hybrid DFT (HSE06) run on ZnMoO4 (P2/c), S substituting for O (3-fold site), 1 in 32 finished: calculated largest spacing between adjacent energy levels near the Fermi level = 2.390 eV, calculated gap between the highest occupied and lowest unoccupied levels = 2.390 eV; vs experiment: undoped ZnMoO4 (wolframite, P2/c): band gap = 3.22 eV